First-principles data

r²SCAN gives A15 AlNb₃ (remark: doubtful: the average over energy may be far from the value at the Fermi level itself, and can even change the other way) a density of states within about 0.2 eV of the Fermi level of 1.501 states/eV per atom.

PBEsol+D3 predicts that CaZn3Te4 in Amm2 (remark: doubtful) has a hole mass (harmonic mean over directions) of 0.625 m_e.

GFN1-xTB (tight binding) predicts that ordered Ge₀.₃₇₅Si₀.₆₂₅ in #6 (-1.6% [100] uniaxial strain) (remark: doubtful: the gap is so narrow that the bands may be crossed or inverted) has a calculated smallest direct gap of 0.145 eV.

SCAN gives Sn₆Mn₆Y in #191 (uniaxial [0001] strain of +2.4%, laterally clamped) a net magnetic moment of 1.45 μB per atom.

PBE predicts that ScFe3Mn3Sn6 in P6mm has a formation energy of -0.10 eV per atom.

PBE gives MnP₄ in #139 (initial space group I4/mmm) (remark: not the ground state) a density of states within about 0.2 eV of the Fermi level of 0.488 states/eV per atom, a spin polarisation near the Fermi level of -9.83 % and a largest spin moment on one atom of 1.633 μB.

GFN1-xTB (tight binding) gives CoNiSi4 in P4/mmm (-2% uniaxial strain along [001]) a lowest optical phonon at the zone centre (negative if imaginary) of -55.76 cm⁻¹.

LDA predicts that MoZrN₂ in #187 (under biaxial strain of +1.5% in the (0001) plane, other dimensions fixed) has a density of states within about 0.2 eV of the Fermi level of 0.280 states/eV per atom.

PBE predicts that ordered Cu₃Sn₀.₅Ge₀.₅ in #25 (uniaxial [001] strain of +3%, laterally clamped) (remark: doubtful) has an energy relative to the unstrained cell of 4.986 meV/atom.

MACE-MPA-0+D3(BJ) (machine-learned potential) gives Ti₃SrBa₂O₉ in #6 (biaxial ε∥ = +2.4%, (001) plane) an energy relative to the unstrained cell of 8.386 meV/atom and a mean in-plane stress, positive in tension of 4.278 GPa.

PET-OMAD-S+D3(BJ) (machine-learned potential) predicts that ordered WS₁.₇₅Se₀.₂₅ in #6 has a formation energy of -0.97 eV per atom.

PBEsol gives Cu₇Mo₆ in #166 (biaxial ε∥ = +1%, (0001) plane) a calculated band gap of 0.00 eV.